Ba2TlNbO6 (I4/m), Mg substitutional on Tl (MgTl), on 1 of 4 sublattice sites by DFT-HSE06 (remark: doubtful: the cell isn't fully relaxed) -> calculated largest gap near EF 3.314 eV, calculated HOMO-LUMO gap 0.000 eV, M_tot per cell 1 μB, largest atomic spin magnetic moment 0.073 μB